Simulation summary

At the r²SCAN+rVV10 level, SrZrBi3 (space group Pbcm) shows a plasma frequency of 3.60 eV, a rms Fermi velocity of 5.01 ×10⁵ m/s, a resistivity times mean free path of 24.6 ×10⁻¹⁶ Ω m², a lowest plasma frequency of 0.74 eV, a highest plasma frequency of 4.64 eV and a resistivity times mean free path along best axis of 15.8 ×10⁻¹⁶ Ω m².
According to r²SCAN, Pd3Cu2Zn (space group P-3m1) has a plasma frequency of 5.48 eV, a rms Fermi velocity of 8.78 ×10⁵ m/s, a resistivity times mean free path of 14.7 ×10⁻¹⁶ Ω m², a lowest plasma frequency of 5.42 eV, a highest plasma frequency of 5.62 eV and a resistivity times mean free path along best axis of 14.4 ×10⁻¹⁶ Ω m².
According to r²SCAN, Ca2ScRh5Ge2 (space group P4/mbm) has a plasma frequency of 3.50 eV, a rms Fermi velocity of 4.95 ×10⁵ m/s, a resistivity times mean free path of 21.0 ×10⁻¹⁶ Ω m², a lowest plasma frequency of 2.62 eV, a highest plasma frequency of 4.80 eV and a resistivity times mean free path along best axis of 11.4 ×10⁻¹⁶ Ω m².
At the r²SCAN level, ordered Zr0.5Ti1.5Ru (space group P4/mmm) shows a plasma frequency of 3.87 eV, a rms Fermi velocity of 3.86 ×10⁵ m/s, a resistivity times mean free path of 13.5 ×10⁻¹⁶ Ω m², a lowest plasma frequency of 3.13 eV, a highest plasma frequency of 4.19 eV and a resistivity times mean free path along best axis of 11.6 ×10⁻¹⁶ Ω m².
According to r²SCAN, ScMgRhCu (space group F-43m) has a plasma frequency of 5.78 eV, a rms Fermi velocity of 5.44 ×10⁵ m/s and a resistivity times mean free path of 8.94 ×10⁻¹⁶ Ω m².
At the r²SCAN level, Zr12In3Bi (space group Pmmm) shows a plasma frequency of 2.70 eV, a rms Fermi velocity of 2.61 ×10⁵ m/s, a resistivity times mean free path of 19.1 ×10⁻¹⁶ Ω m², a lowest plasma frequency of 2.37 eV, a highest plasma frequency of 2.91 eV and a resistivity times mean free path along best axis of 16.4 ×10⁻¹⁶ Ω m².
According to r²SCAN, Y2ScNiCu2Al3 (space group Amm2) has a plasma frequency of 3.86 eV, a rms Fermi velocity of 3.61 ×10⁵ m/s, a resistivity times mean free path of 13.0 ×10⁻¹⁶ Ω m², a lowest plasma frequency of 3.10 eV, a highest plasma frequency of 5.02 eV and a resistivity times mean free path along best axis of 8.19 ×10⁻¹⁶ Ω m².
At the r²SCAN level, CaIr4Ge6 (space group I-42m) shows a plasma frequency of 3.07 eV, a rms Fermi velocity of 6.54 ×10⁵ m/s, a resistivity times mean free path of 35.7 ×10⁻¹⁶ Ω m², a lowest plasma frequency of 1.30 eV, a highest plasma frequency of 3.65 eV and a resistivity times mean free path along best axis of 25.5 ×10⁻¹⁶ Ω m².